DFT results

## PtAu₃Bi₆ (space group P2₁/c)
r2SCAN+rVV10 results
Pt 5d PDOS per atom integrated over occupied states: 9.0
normalized first moment of the occupied Pt 5d projected density of states about E_F: -3.52 eV
Au 5d PDOS per atom integrated over occupied states: 9.7
normalized first moment of the occupied Au 5d projected density of states about E_F: -4.77 eV
Bi 6s PDOS per atom integrated over occupied states: 1.9
normalized first moment of the occupied Bi 6s projected density of states about E_F: -10.99 eV

## CsTc(O₂)₂NCl (space group P2₁2₁2₁)
r²SCAN results
N 2p PDOS per atom integrated over occupied states: 3.4
occupied N 2p band centre relative to the VBM: -3.11 eV
Cl 3p PDOS per atom integrated over occupied states: 5.5
occupied Cl 3p band centre relative to the VBM: -2.32 eV

## Rb2MoF7 (space group Pmn21)
r2SCAN+U results
Rb 4p PDOS per atom integrated over occupied states: 6.0
occupied Rb 4p band centre relative to the VBM: -8.79 eV
Mo 4d PDOS per atom integrated over occupied states: 3.1
occupied Mo 4d band centre relative to the VBM: -5.28 eV
F 2p PDOS per atom integrated over occupied states: 5.6
occupied F 2p band centre relative to the VBM: -3.93 eV

## ZrSnS3 (space group Pnma)
r2SCAN+rVV10 results
Zr 4d PDOS per atom integrated over occupied states: 2.6
Sn 5s PDOS per atom integrated over occupied states: 1.8
occupied Sn 5s band centre relative to the VBM: -5.10 eV
Sn 5p PDOS per atom integrated over occupied states: 1.7
S 3p PDOS per atom integrated over occupied states: 4.6
occupied S 3p band centre relative to the VBM: -2.71 eV